ZrN on 1.8 nm HfO2 and 0.7 nm SiO2, cap plane with 1 Al and 1 Y, oxygen plane with 1 N / LDA / gate voltage at threshold -0.118 V / Qch/q 13.2 10¹²/cm² / effective work function 4.09 eV / interface separation work (W_sep) 6.35 J/m²
AgTa3O8 [C2/c, no. 15] / r²SCAN / volumetric mass density 8.64 g/cc / cohesive energy 6.85 eV atom⁻¹